Computed values

Compound, Case, Theory, Remark, Adsorption energy (negative if bound) [eV]
Si2H6 adsorbed on amorphous SiO2 with 4.1 Si-CH3 per nm², "coverage 0.69 per nm², intact", rev-vdW-DF2//r²SCAN+rVV10, "not checked against measurements; one small patch, and a learned potential made the glass", -0.42